Simulation summary

* Cs2Sr8S9 in R-3m: r2SCAN net magnetic moment μ 0.0 μB/atom
* Ba4ZrSnO8 in Cmmm: r2SCAN cell volume per atom 17 Å³ per atom
* AgTiO3 in Im-3: r2SCAN enthalpy of formation -2.0 eV atom⁻¹
* Sc2Au2In in P42/mnm: r2SCAN ρ_calc 9.84 g/cm3, ΔE vs. competing phases -35 meV atom⁻¹, atomization energy per atom 4.29 eV atom⁻¹, DOS(E_F) 0.57 per eV per atom
* Na2CoIrO4 in Imma: r2SCAN net magnetic moment μ 0.0 μB/atom
* CrZnP in Pnma: r2SCAN computed E_g 0.0 eV
* Y3Ni2Ge3Si in Fdd2: r2SCAN net magnetic moment μ 0.0 μB/atom
* FrSbS2 in P21/c: r2SCAN+rVV10 enthalpy of formation -0.8 eV atom⁻¹
* Ta5Ni4P4 in I4/m: r2SCAN net magnetic moment μ 0.0 μB/atom
* Cr2SbO3(BO3) in R3: r2SCAN cell volume per atom 12 Å³ per atom
* Li2Ni5CdSn2 in R3m: r2SCAN net magnetic moment μ 0.0 μB/atom
* K2Tl8Se5 in P1: r2SCAN+rVV10 rigidity modulus 11 GPa, Young's modulus (Y) 29 GPa
* KB5C in P4mm: r2SCAN net magnetic moment μ 0.0 μB/atom
* LiH3F4 in R32: PBE net magnetic moment μ 0.0 μB/atom
* hexagonal FeInO3: r2SCAN+rVV10 enthalpy of formation -1.8 eV atom⁻¹
* niccolite (NiAs), double counting: fixed, kelvin: 600: PBEsol+DMFT at 600 K with a fixed double counting magnetic-ion contribution to the states at the poorer edge of the DMFT gap (0 if there is no gap or a wide band sets it) 0.0 %
* MnP-type NiGe: PBE net magnetic moment μ 0.0 μB/atom
* Na4Ni3F12 in R-3: r2SCAN+U enthalpy of formation -2.4 eV atom⁻¹
* Y2Fe2Co15 in R-3m: r2SCAN site magnetic moment (max.) 2.92 μ_B, μ_0M_s 1.47 T, spin polarization ratio at the Fermi energy (absolute value) 54 %, energetic preference for ferromagnetism over the lowest-lying alternative ordering 137 meV per magnetic atom
* TaMn in R-3m: r2SCAN enthalpy of formation -0.1 eV atom⁻¹
* La(OH)3·5H2O in Cm: r2SCAN+rVV10 ΔE vs. competing phases 28 meV atom⁻¹, atomization energy per atom 3.98 eV atom⁻¹
* NaAg2AlF6 in R-3: HSE06 computed direct gap E_g^dir 4.71 eV
* LiMn4O8 in Cm: r2SCAN+U net magnetic moment μ 0.0 μB/atom
* Li2MnGe in Fm-3m: PBE net magnetic moment μ 1.1 μB/atom